Simulation summary

HSEsol run on K8Ba8Nb8TeS31 (Pm) finished: bandgap calculated with spin–orbit coupling (SOC) = 2.71 eV, mass per unit volume = 3.40 g cm⁻³, formation energy with respect to competing phases = 15 meV/atom
DFT (r2SCAN) run on Pt7IrO15F(2-1-16) surface (#146) finished: specific surface energy = 1.52 J/m²
DFT (r2SCAN) run on Ra3LaPd4 (#11) finished: bulk elastic modulus = 32 GPa
DFT (r2SCAN) run on Re3B4 (P-3m1), (10-10) surface finished: electron work function = 4.89 eV
DFT (r2SCAN) run on NiRu (#59) (remark: the magnetic order is undecided) finished: total magnetic moment per atom = 0.00 μ_B/atom
r2SCAN+rVV10 run on cadmium metaarsenate (#162) finished: conduction-band density of states effective mass = 0.29 m₀, m*_DOS,h = 7.30 m₀, smallest vertical gap to the next band up among states near the conduction band edge = 2.86 eV, smallest principal value of the conduction-band effective mass tensor = 0.28 m₀, electron effective mass in the heaviest direction = 0.34 m₀, energy separation between the CBM and the opposite-spin conduction band edge = 0.00 eV
DFT (r2SCAN) run on Gd3AlS6 (#36) (remark: the magnetic order is undecided) finished: max. atomic moment = 6.97 Bohr magnetons, spontaneous magnetization = 0.00 T, energy gain of the FM state over the most stable alternative spin configuration = -1 meV per magnetic atom
DFT (r2SCAN) run on Rb8Al8O15(O2) (#1) finished: total magnetic moment per atom = 0.00 μ_B/atom